## Fe6BGe2 (space group P-62m)
DFT-PBEsol results
formation energy per atom: -0.24 eV atom⁻¹

## TiVO4 (space group Pmc2_1)
hybrid DFT (HSE06) results
computed largest Eg near the Fermi energy: 2.296 eV
computed electronic gap between occupied and empty levels: 2.296 eV
largest local magnetic moment (spin contribution): 0.791 Bohr magnetons